Compound; Case; Method; Remark; Result
a-HfO2 (6.7 OH/nm²); reaction GeH4 → GeH3* + H*, 1.19 nm² of surface per supercell; r2SCAN+rVV10; one patch of a glass that a learned potential made; "d_TS(Ge–O) of the bond formed in the reaction 1.86 Å; d_TS(H–Hf) of the bond formed in the reaction 1.93 Å; d_TS(Ge–H) of the bond cleaved in the reaction 2.17 Å; lower bound on the saddle-point imaginary frequency 76 1/cm"
Ge(100)(2×1) with two H atoms per dimer (one on each Ge); etch step (*Ge)2(*GeH)GeF + H2O(g) → (*Ge)(*GeH)GeF(OH) + *GeH (H2O breaking the Ge-Ge back bond), simulation box with 1.28 nm² in-plane area; r2SCAN+rVV10; -; "Ge-O distance at the transition state (a bond that the reaction forms) 1.92 Å; Ge-H distance at the transition state (a bond that the reaction forms) 1.81 Å; scissile O–H bond length in the transition structure 1.23 Å; TS bond distance of the Ge–Ge bond cleaved in the reaction 3.31 Å; lower-bound value of the transition structure's imaginary frequency 904 1/cm"
Si0.5Ge0.5(100) 2×1 with a single H bonded to each dimer atom; "etch step (*Ge)Ge(OH)3 + H2O(g) → *GeH + Ge(OH)4(g) (H2O breaking the last Ge-Ge back bond; once the site has reacted with 2 H2O), periodic surface cell, 1.22 nm² in area"; r2SCAN+rVV10; one random arrangement of the alloy; "Ge-O separation at the saddle point (bond formed in the reaction) 1.96 Å; Ge-H separation at the saddle point (bond formed in the reaction) 3.05 Å; r(O-H) at the TS, bond broken 0.99 Å; Ge···Ge separation in the transition state, a bond that is broken 3.17 Å; lower bound for the TS imaginary mode (magnitude) 36 1/cm"